DFT (LDA) run on AuAgIn (P3m1) (remark: doubtful) finished: density of states N(E) averaged over approximately E_F ± 0.4 eV = 0.289 states/eV per atom
r2SCAN+D4 run on monoclinic GaInPAs (P2, #3), neutral antisite indium on the arsenic sublattice (InAs) (site 2 of 2), 24-atom host supercell finished: calculated E_LUMO − E_HOMO = 0.000 eV
optB88-vdW run on 1T-TiTe₂, cobalt incorporated on the titanium sublattice (CoTi), substituted fraction x = 1/9 finished: density of states N(E) averaged over approximately E_F ± 0.4 eV = 0.553 states/eV per atom
DFT (LDA) run on tetragonal ordered Hf₀.₅Zr₀.₅Ga (I4₁md, #109) finished: density of states N(E) averaged over approximately E_F ± 0.2 eV = 0.531 states/eV per atom
DFT (r2SCAN) run on tetragonal Pd₇YSi₂ (I4/mmm, #139) finished: average volume per atom = 16 Å^3/atom
hybrid DFT (HSE06) run on InAlS2 (Pnma) finished: calculated maximum gap around the Fermi energy = 1.380 eV, calculated E_LUMO − E_HOMO = 1.380 eV
DFT (r2SCAN) run on orthorhombic ordered ScAs₀.₂₅Sb₀.₇₅ (Cmmm, #65) finished: density of states N(E) averaged over approximately E_F ± 0.4 eV = 0.163 states/eV per atom
r2SCAN+rVV10 run on rhombohedral CsICl₆ (R-3m, #166), neutral iodine monovacancy (VI), 32-atom host supercell (remark: doubtful: the cell's symmetry or starting geometry may have kept it from a lower structure) finished: total spin moment per cell = 5 Bohr magnetons, highest spin moment of any atom = 0.748 Bohr magnetons
DFT (r2SCAN) run on cubic ZrSc₃O (Pm-3m, #221) finished: density of states N(E) averaged over approximately E_F ± 0.4 eV = 1.265 states/eV per atom
hybrid DFT (HSE06) run on rhombohedral InHf₂C(11-20) slab (R3m, #160), thickness t = 8.2 Å finished: density of states N(E) averaged over approximately E_F ± 0.2 eV = 0.436 states/eV per atom
hybrid DFT (HSE06) run on tetragonal InLa₂CaO (P4/mmm, #123), neutral antisite calcium on the lanthanum sublattice (CaLa), 30-atom host supercell finished: density of states N(E) averaged over approximately E_F ± 0.4 eV = 0.377 states/eV per atom
DFT (r2SCAN) run on TiAuAl (I4mm), (110) surface, 6.2 Å film finished: avg. NN distance r_NN = 2.689 angstrom, z_max − z_min of the slab's atomic positions = 4.247 angstrom, shortest interatomic distance = 2.652 angstrom
DFT (PBEsol) run on RbK3Na2Li2Te4 (Fmm2) finished: mixing energy relative to K₂NaLiTe₂ and Rb₂NaLiTe₂ in the P-4m2 structure = 1.832 meV per atom
HISS run on L12 Pt₃Cr(311) slab (Pm-3m, #221), thickness t = 3.5 Å finished: electron work function = 5.0 eV
DFT (PBEsol) run on monoclinic Ge₅Si (P2/m, #10), neutral native silicon interstitial (Siᵢ), supercell of 72 atoms, under silicon-rich conditions (remark: doubtful) finished: E_f = 3.1 eV
vdW-DF3-opt1 run on Ba4Sc2TaSnO12 (I4/mmm) finished: density of states N(E) averaged over approximately E_F ± 0.4 eV = 0.528 states/eV per atom
DFT (r2SCAN) run on Sn3Ge5 (Fmm2), Si substituting for Ge (site 2 of 3), 1 in 20 finished: cell parameter a = 8.479 angstrom, b-axis length = 8.509 angstrom, cell length c = 12.04 angstrom, average distance from the impurity site to the 4 nearest atoms = 2.539 angstrom, change in average atomic volume = -0.425 %
HSE12 run on A15 AuTa₃, yttrium incorporated on the gold sublattice (YAu), substituted fraction x = 1/8 finished: density of states N(E) averaged over approximately E_F ± 0.4 eV = 0.717 states/eV per atom
DFT (PBEsol) run on orthorhombic Zn₃Y₂Ge (Fmmm, #69), neutral germanium monovacancy (VGe), 36-atom host supercell finished: density of states N(E) averaged over approximately E_F ± 0.4 eV = 0.568 states/eV per atom
DFT (r2SCAN) run on monoclinic MoCrCaO₆ (Cm, #8) finished: crystallographic density D_x = 3.586 g/cm^3, avg. NN distance r_NN = 1.826 angstrom, cell parameter a = 10.22 angstrom, b-axis length = 3.805 angstrom, cell length c = 7.004 angstrom, cell angle beta (conventional cell) = 105.1 degrees
DFT (PBEsol) run on monoclinic CuSr₂P₂O₈(001) slab (C2/m, #12), thickness t = 6.3 Å (remark: not the ground state) finished: surface energy σ = 0.4 J/m2
MACE-MPA-0+D3(BJ) (machine-learned potential) run on orthorhombic AgNa₂CsO₂ (Fmmm, #69) finished: average volume per atom = 19 Å^3/atom
DFT (PBEsol) run on trigonal SnCdPbS₃ (P3m1, #156) finished: heat of formation = -0.5 eV/atom
DFT (r2SCAN) run on tetragonal Al₂NiO₄ (I4₁/amd, #141), hafnium incorporated on the aluminum sublattice (HfAl), substituted fraction x = 1/8 (remark: doubtful: the cell isn't fully relaxed) finished: density of states N(E) averaged over approximately E_F ± 0.4 eV = 0.186 states/eV per atom, near-E_F spin polarization = -100 %, total spin moment per cell = 7 Bohr magnetons, highest spin moment of any atom = 1.584 Bohr magnetons
DFT (PBEsol) run on trigonal In₅PtY₃ (P31m, #157), germanium incorporated on the indium sublattice (GeIn) (9-fold site), substituted fraction x = 1/15 finished: density of states N(E) averaged over approximately E_F ± 0.4 eV = 0.341 states/eV per atom
hybrid DFT (HSE06) run on BaLaPd2As2 (P-3m1), neutral La vacancy, 24-atom cell, from the pure elements (remark: doubtful: it includes the strain energy of another functional's geometry) finished: E_f = 6.2 eV
DFT (LDA) run on Hf2MoSi2 (P4/mbm) finished: density of states N(E) averaged over approximately E_F ± 0.4 eV = 0.354 states/eV per atom
DFT (PBEsol) run on cubic Au₂MnMg(110) slab (Fm-3m, #225), thickness t = 4.5 Å finished: electron work function = 4.2 eV
r2SCAN+SOC run on orthorhombic BiBa₄TeO (Cmcm, #63), neutral tellurium monovacancy (VTe), 28-atom supercell, referenced to the pure elements (remark: doubtful: it includes the strain energy of another functional's geometry) finished: E_f = 4.6 eV
r2SCAN+rVV10 run on hexagonal In₃Y₁₀Te₃ (P-62m, #189), sulfur incorporated on the tellurium sublattice (STe), substituted fraction x = 1/6 finished: density of states N(E) averaged over approximately E_F ± 0.4 eV = 0.670 states/eV per atom
MN15-L run on Sc3Ir2Co (P-3m1) finished: density of states N(E) averaged over approximately E_F ± 0.4 eV = 0.277 states/eV per atom, highest spin moment of any atom = 1.593 Bohr magnetons
SOGGA11 run on tetragonal SnGa₃Au₄Ba₂ (P-4m2, #115), neutral barium monovacancy (VBa), 30-atom host supercell finished: density of states N(E) averaged over approximately E_F ± 0.4 eV = 0.458 states/eV per atom